1. V_O with added N near the a-HfO₂/a-In₂O₃ interface, in the amorphous HfO₂, 1.0 Å away from interface 1: r²SCAN (remark: one site in one model; a metastable level in HSE06; includes a wider rearrangement of the stack; the same calculation in HSE06 missed its lab check) trap energy ET − EV for the +4/+3 transition, with respect to the a-In₂O₃ valence band 1.11 eV, trap energy ET − EV for the +3/+2 transition, with respect to the a-In₂O₃ valence band 0.91 eV
2. otherwise bare Si(001)-(2×1), reaction GaCl2* → GaCl* + Cl* (decomposition of an adsorbed fragment; the group's Cl moves to a surface Si atom that is three or more bonds from its site, and its Ga atom bonds to a surface Si atom that is two bonds from its site) at the two atoms of one dimer (Si-GaCl2 and Si-Cl), lateral cell area of 2.36 nm²: transition-state theory on r2SCAN+rVV10 (remark: this method missed its lab check on barriers; a lower path may exist; a state with two lone dangling bonds may have a lower, spin-polarized form; the reference surface isn't in its lowest form) log10 of the rate constant in s⁻¹ from an intermediate at 400 °C 12.1, log10 of the rate constant in s⁻¹ from an intermediate at 600 °C 12.2, log10 of the rate constant in s⁻¹ from an intermediate at 800 °C 12.2, log10 of the rate constant in s⁻¹ from an intermediate at 1000 °C 12.3
3. SiGe (space group F-43m) doped with 8.7×10²⁰ cm⁻³ In occupying 3.7% of the Si sublattice, ordered alloy, neutral dopants in a periodic supercell, undoped r2SCAN lattice parameters, without SOC: HSE06 on r2SCAN geometries (remark: not checked against measurements) Fermi level penetration into the valence band (rigid bands of the pure host, same hole density) 0.323 eV, density of states at EF with the host bands unperturbed and EF shifted to give the same hole concentration 4.3e+21 per eV per cm³
4. HfSiO₄ in I4₁/amd, substitutional carbon impurity at the oxygen site (C_O): HSE ZPL (e⁻ capture at q = 0) 3.63 eV, Franck–Condon relaxation energy on electron trapping by the 0 charge state 1.23 eV, average phonon energy for electron capture in charge state 0 71 meV, lower bound on the Huang–Rhys factor S for electron capture in charge state 0 17.4, classical electron capture barrier ΔEb (initial charge 0) 1.17 eV, PL band maximum ħω_max for radiative capture of a CBM electron in charge state 0 2.40 eV
5. bare NiAl(110) surface, O atom (bonded to C, and to 2 Al of the surface) of intact adsorbed acetone, adsorbed at a surface density of 1.08 × 10¹⁴ per cm²: PBEsol ΔSCF on r2SCAN+rVV10 geometries (remark: not checked against measurements) core-level O 1s binding-energy shift (relative to O bonded to C in gaseous acetone, after adding the adsorbate-free surface's work function) -1.71 eV
6. W in Im3̄m, shear displacement of 1/2[11̄1] across the (110) slip plane, 3% compressive strain normal to the plane, including the work done against the constant normal stress: r²SCAN (remark: not checked against measurements) unstable stacking fault energy γ_usf with relaxation only normal to the slip plane 2246 mJ/m², position of the unstable stacking fault as a fraction of the slip vector (normal relaxation only) 0.5, peak restoring shear stress from the GSFE curve, normal-only relaxation 27.29 GPa
7. reaction MoF* → Mo* + F* on Mo(321) precovered with 5.4 F per nm², lateral cell area: 1.11 nm²: rev-vdW-DF2 dTS(Mo-F), breaking bond 2.68 Å, TS imaginary mode frequency with a frozen slab (absolute value) 70 cm-1, q_Bader(ads) at the TS -0.66 e, ZPVE correction to the forward barrier height -0.02 eV
8. RuAl in Pm-3m, antisite disorder, long-range order parameter 0.51, where 1 is ordered and 0 random: GGA-PBEsol d_min(Al–Al) 2.50 Å, shortest Al–Ru distance 2.40 Å, d_min(Ru–Ru) 2.40 Å